| crystal | system | method | remark | core-level Br 3d5/2 binding-energy shift (relative to Br bonded to Ti in gaseous TiBr4, after adding the adsorbate-free surface's work function) [eV] |
|---|---|---|---|---|
| 0.25 ML O(hcp)/Ru(0001)-(2×2) | Br atom (in Br3Ti; bonded to Ti, and to 3 Ru of the surface) of reacted TiBr4 (split into Br3Ti (on O and Ru) and Br (on Ru)), coverage 0.99 per nm² | PBEsol ΔSCF on r2SCAN+rVV10 geometries | not checked against measurements; other products may be lower | -1.24 |